First-principles data

crystal; space group; method; result
MoMg3; P-3m1, No. 164; DFT-r2SCAN; "crystal density 3.67 g/cm^3; energy above the convex hull of competing phases 288 meV atom⁻¹; cohesion energy 2.40 eV/atom; total DOS at the Fermi energy 0.42 per eV per atom"
SnMgRb2Te4; I-42m, No. 121; r2SCAN+rVV10; "crystal density 4.77 g/cm^3; energy above the convex hull of competing phases -30 meV atom⁻¹; cohesion energy 3.02 eV/atom"
RhInSb2; P21/c; r2SCAN+rVV10; "crystal density 8.24 g/cm^3; energy above the convex hull of competing phases 54 meV atom⁻¹; cohesion energy 3.89 eV/atom; total DOS at the Fermi energy 0.18 per eV per atom"
Al4Fe2Zn3Te12; I-42m, No. 121; DFT-r2SCAN; "crystal density 5.05 g/cm^3; energy above the convex hull of competing phases 36 meV atom⁻¹; cohesion energy 3.07 eV/atom"
Mn2MgLi2O6; C222_1, No. 20; DFT-r2SCAN; "crystal density 3.84 g/cm^3; cohesion energy 4.86 eV/atom"
NiSnTe3; P63/mmc; r2SCAN+rVV10; "crystal density 6.69 g/cm^3; energy above the convex hull of competing phases 154 meV atom⁻¹; cohesion energy 3.28 eV/atom; total DOS at the Fermi energy 0.60 per eV per atom"
Ge3MoN3; P-3m1, No. 164; DFT-r2SCAN; "crystal density 6.27 g/cm^3; energy above the convex hull of competing phases 83 meV atom⁻¹; cohesion energy 4.70 eV/atom; total DOS at the Fermi energy 0.11 per eV per atom"
Cu2GeO5; P1, No. 1; DFT-r2SCAN; "crystal density 5.25 g/cm^3; energy above the convex hull of competing phases 43 meV atom⁻¹; cohesion energy 4.26 eV/atom; total DOS at the Fermi energy 0.04 per eV per atom"